DFT results

[r²SCAN] ordered YCu2Ge1.5Si0.5 in P-4m2: electrons per atom (filled shells, Y 4d) = 2.2, band centre from the Fermi level (filled shells, Y 4d) = -2.82 eV, electrons per atom (filled shells, Cu 3d) = 9.7, band centre from the Fermi level (filled shells, Cu 3d) = -3.78 eV, electrons per atom (filled shells, Ge 4s) = 1.4, band centre from the Fermi level (filled shells, Ge 4s) = -9.14 eV
[r2SCAN+U] YTiO3 in Cc: Curie Weiss temperature = -0.90 K; vs measured: YTiO3 (Pnma): Curie-Weiss temperature = 33 K (magnetic susceptibility)
[r2SCAN+rVV10 shifted to the HSE06 gap] CaTe2 in I4/mcm: refractive index at long wavelengths = 3.10, electronic permittivity = 9.61, refractive index at 589 nm = 4.15, birefringence at long wavelengths = 0.859, birefringence at 589 nm = 1.654, onset of direct absorption at 1 per μm = 1.93 eV
[r²SCAN] PbTeO3 in P41: bulk modulus = 36 GPa
[r²SCAN] ScTaNi2Pt4 in Pmm2: elastic constant (C44) = 71.0 GPa, elastic constant (C55) = 70.2 GPa, elastic constant (C66) = 74.5 GPa
[r²SCAN] Li4Mg2PbSn in P-4m2: volume = 20 Å³/atom
[r2SCAN+rVV10] C14H12BrNO in P-1: distance to the next valence band = 0.05 eV
[r²SCAN] NbO2F in Ima2: mean Bader basin volume (Nb) = 9.2 Å³, mean Bader basin volume (O) = 16.3 Å³, mean Bader basin volume (F) = 15.2 Å³
[r²SCAN] Y3PtAl3Si2 in P-62m: field gradient Vzz (Si) = -3.80 ×10²¹ V/m², field gradient's asymmetry (Si) = 0.00
[HSE06] Fe4As5O13 in P-1: calculated least direct gap = 1.63 eV
[r2SCAN+rVV10 shifted to the HSE06 gap] PbPtBr6 in C2/c: refractive index at long wavelengths = 2.44, electronic permittivity = 5.97, refractive index at 589 nm = 2.73, birefringence at long wavelengths = 0.074, birefringence at 589 nm = 0.137, onset of direct absorption at 1 per μm = 2.60 eV
[r2SCAN+rVV10] C4H14Ga2N2Se5 in C2/c: quadrupole coupling size (Ga) = 5.39 MHz, highest NQR line (Ga) = 2.98 MHz